- zinc-blende InP (F-43m), Be on In's site next to O on P's site, charge +2, Cs symmetry, local vibrational mode: the 2nd highest of 8 found about its light atoms: HSE06 at r2SCAN's lattice vibrational wavenumber in the harmonic approximation using a cell with 64 sites and a single k point 808 cm-1
- N2H4* → NH2NH* + H* on Mo(110) precovered with 1.8 CH2CHCHCH2/nm², surface cell area 1.12 nm²: harmonic transition-state theory on r2SCAN+rVV10//rev-vdW-DF2 (remark: the same calculation in rev-vdW-DF2 missed its lab check on clean surfaces' barriers; the layer has a lower arrangement that the search missed; any barrier to entering the layer is left out) log10 of the unblocked reaction probability per gas-surface encounter at 300 °C (no blocking by the layer) 0.0
- commensurately grown Si0.5Ge0.5 on the (001) surface of silicon, Si atom (bonded to 2 Si at 2.36 to 2.49 Å and 1 Ge at 2.40 Å; 2.0 Å from the defect's centre; 2.1 Å into the Si0.5Ge0.5 from the interface) at a Ge vacancy (charge 0; 3.5 Å into the Si0.5Ge0.5 from the interface) in a stack: HSE06 ΔSCF (remark: atoms' shifts narrowly missed their lab check; one small model of the interface; the frozen core made Si's shifts 12% too large in test molecules) change in the same atom's Si 2p binding energy on introducing the defect 0.08 eV
- reaction Hhfac* → hfac* + H* on Al/Cu-terminated η2-CuAl(001) (axes b < c < a), Hhfac: hexafluoroacetylacetone (enol), hfac: hexafluoroacetylacetonate: RPBE//rev-vdW-DF2 (remark: the surface itself rearranges) forward activation barrier from the adsorbed reactant 0.88 eV, transition-state energy relative to the gas-phase reactant -0.61 eV
- bare Ag(111) surface, ordered monolayer of the sulfonic acid C10H5F17O3S (R-SO3H → RSO3* + ½ H2, R = 1H,1H,2H,2H-perfluorodecyl): rev-vdW-DF2 (remark: this kind of calculation missed its lab check) grafting density σ with minimum energy per molecule (σ = 2.32, 2.78 or 3.47) 3.47 molecules/nm²
- InN, Si_N: HSE06 (remark: an unsure finite-size correction; this method missed its lab check) E(4+/3+) - E_VBM 0.63 eV, E_CBM - E(4+/3+) 0.05 eV
- cubic Y2O3 (Ia-3), Al on Y's site next to N on O's site, charge 0, C1 symmetry: r2SCAN average distance between the defect Al atom and 3 neighboring O atoms 1.856 Å, bond length r(N–Al) in the defect centre 1.944 Å, net integrated spin magnetization 1 μ_B
- In2O3 with an amorphous structure, 12 O atoms (those within 4 Å of the defect) at an O vacancy (charge +2; the missing O was bonded to 4 In; nearest metals In at 2.2 Å, In at 2.6 Å, In at 2.7 Å, In at 2.8 Å and In at 3.6 Å): r2SCAN (remark: not checked against measurements; a learned potential made the glass; includes a lasting rearrangement of the glass; without the cell's charged background, about 0.2 eV higher per unit of positive charge) average defect-induced change in the initial-state O 1s binding energy of the same atoms 0.13 eV